Computed values

With r²SCAN, we obtain for an O atom (of a hydroxyl; neighbours Ga at 1.88 Å (which has 4 O), In at 2.15 Å (5 O); H at 0.966 Å; 0.97 Å from the defect) at interstitial H (charge +1; as a hydroxyl; nearest metals Ga at 2.4 Å, In at 2.6 Å, Zn at 3.2 Å, Zn at 3.4 Å and Ga at 3.8 Å) in reduced-density amorphous InGaZnO4 (ρ = 5.24 g cm⁻³) (remark: not checked against measurements; a learned potential made the glass; the structure isn't a minimum in HSE06; without the cell's charged background, about 0.2 eV higher per unit of positive charge; with the core hole its sign may differ) an initial-state O 1s binding energy relative to the average for oxygen in the defect-free film of 1.07 eV and a defect-induced initial-state shift in the O 1s binding energy of the same atom of 1.29 eV.